First-principles data

With r2SCAN+rVV10, we obtain for CsTaBr2Cl4 (space group C2/c) a volume of 29.9 Å³ per atom.